Simulation summary

rubidium gallium fluoride (RbGaF3) (space group Fm-3m, #225) was studied in r2SCAN, where its formation energy equals -2.74 eV per atom.
Within r2SCAN, Ni4Pt3 (space group R3) is found to have a formation energy of -0.07 eV per atom.
AgGaSi3H2Br3 (space group C2/m, #12) was studied in r2SCAN, where its volume equals 22.1 Å³ per atom.
Within r2SCAN, a (0001)-oriented surface of La2O2(O2) (space group P3121, #152) is found to have a surface energy of 0.82 J/m².
Within HSE06, CuCo7As16O48 (space group C2/m) (remark: the magnetic order is undecided) is found to have a magnetic moment of 0.03 μB per atom.
Zr2Ni3Pd3 (space group P3m1) was studied in r2SCAN, where its volume equals 14.5 Å³ per atom.
Within r2SCAN, a (110)-oriented surface of W-Co-Be compound WCo2Be (space group Fm-3m, #225) is found to have a work function of 4.80 eV.
Within r²SCAN+rVV10, the Rb-Na compound Rb2Na (space group P63/mmc, #194) is found to have a volume of 72.3 Å³ per atom.
Within r2SCAN, the (102) surface of Nb3N (space group Pnma) is found to have a surface energy of 2.44 J/m².
Ag15Hg(AsO4)(SO4)3Te4 (space group R3, #146) was studied in G0W0 with spin-orbit coupling, where its theoretical band gap equals 1.21 eV.
silver rhodium vanadium oxide (AgRh3V2O10) (space group R-3m, #166) was studied in r²SCAN+rVV10, where its density equals 5.64 g/cm³, its energy above competing phases equals 162 meV/atom and its cohesive energy equals 5.14 eV/atom.
NaSr4GdYAl(BO3)6 (space group P1, #1) was studied in r2SCAN, where its theoretical band gap equals 4.22 eV.